Computed values

1. La3SnO6 in R-3, interstitial O: the study of a defect (r²SCAN, against HSE06's band edges) ΔE_f of the defect at midgap under optimal growth conditions for its formation -0.94 eV, formation energy of the interstitial with the Fermi level at midgap, referenced to the pure element -4.08 eV, formation energy of the defect on its preferred site (Fermi level at midgap, most favourable chemical potentials) -0.94 eV
2. Lu4HfN5 (lutetium hafnium nitride) in I4/mmm, (110)-oriented surface: r2SCAN electron work function 1.98 eV
3. LaTh4N5 (lanthanum thorium nitride) in I4/m, (100)-oriented surface: r²SCAN+rVV10 electron work function 2.68 eV
4. Sc3IrO6 (scandium iridium oxide) in R-3, Mg in an interstitial position (Mg_i): the study of a defect (r²SCAN, against HSE06's band edges) ΔE_f of the defect at midgap under optimal growth conditions for its formation 4.55 eV, formation energy of the interstitial with the Fermi level at midgap, referenced to the pure element 0.03 eV
5. ErMnSi (erbium manganese silicide) in Pnma, (101)-oriented surface: RPBE oxygen adsorption energy calculated with the RPBE functional -2.61 eV
6. In3AsSe6 in P-1: r2SCAN calculated density 5.24 g/cm^3, E_hull (compound itself excluded from the hull) 38 meV per atom, atomization energy per atom 3.04 eV/atom
7. intermetallic Pd4Ag5 in I4/mmm: r2SCAN enthalpy of formation -0.07 eV/atom
8. Nb2Ge (niobium germanide) in Pnma: r2SCAN enthalpy of formation -0.52 eV/atom